First-principles data

r2SCAN predicts that the recoil ejection of Hf(OH) from the surface of amorphous HfO2 with 6.7 OH per nm² (kick along the outward normal to the group Hf(OH) as a whole, which has 5 Hf-O bonds to the surface and whose Hf lies 3.64 Å below the highest atom, 1.19 nm² cell at 0 K) (remark: a learned potential made the glass; on a coarse k-mesh that may miss the band edges) has a theoretical band gap of the slab (before the kick) of 4.29 eV.
r2SCAN gives the recoil ejection of H from the surface of Si0.5Ge0.5(100) (2×1), H-capped on every dimer atom, with 19.6 nm⁻² of extra O added (T = 0 K, cell area A = 1.22 nm², outward recoil ⊥ surface, H bound to 1 surface O, height −0.63 Å relative to the topmost atom) (remark: on a coarse k-mesh that may miss the band edges) a theoretical band gap of the slab (before the kick) of 1.46 eV.
r2SCAN predicts that the recoil ejection of Cl from the surface of AlN(0001), with NH2 on three in four of the top Al atoms and NH3 on the rest, then modified (NH2 replaced by Cl: 1.0 per nm²) (T = 0 K, cell area A = 1.00 nm², outward recoil ⊥ surface, Cl bound to 1 surface Al, height −0.22 Å relative to the topmost atom) (remark: on a coarse k-mesh that may miss the band edges) has a theoretical band gap of the slab (before the kick) of 3.08 eV.